Simulation summary

Crystal  Space group  Case  Theory  Density of states within about 0.2 eV of the Fermi level [states/eV per atom]  Spin polarisation near the Fermi level [%]  Largest spin moment on one atom [μB]  Energy relative to the unstrained cell [meV/atom]  Mean in-plane stress, positive in tension [GPa]
chromium titanium hafnium nitride (CrTiHfN3)  P3m1, #156  +1% biaxial strain in the (0001) plane  PBE  0.409  2.24  2.110  2.955  4.661